tetragonal Mn5MoSi2 (space group P-4m2) by r2SCAN (remark: doubtful) → electronic density of states near the Fermi level (within about 0.2 eV) 0.765 states/eV per atom, spin polarisation of the electronic states near the Fermi level 27.79 %, maximum spin magnetic moment on a single atom 2.153 Bohr magnetons